Simulation summary

With RPBE ΔSCF on r2SCAN+rVV10 geometries, we obtain for a C atom (in C5H5Ru; bonded to H, 2 C and Ru; one of 5 alike) of the adsorbed product of the step RuCp2 → Ru(C5H5)* + C5H5* on clean Ta(110) surface (at a coverage of 0.81/nm²) (remark: its lab check passed, but had no case like this; the product may have lower forms) a C 1s core-level binding energy relative to E<sub>F</sub> (calibrated against one experimental peak) of 284.26 eV.